When MgAg2SiSe4 [I-42m] is calculated with LDA, the harmonic average of the effective mass of holes over crystal directions is 0.748 m₀.
When CaGeF6 [R-3m] is calculated with r²SCAN, the harmonic average of the effective mass of holes over crystal directions is 2.567 m₀ and the ΔE (vs. R-3 phase) is 60.00 meV per atom.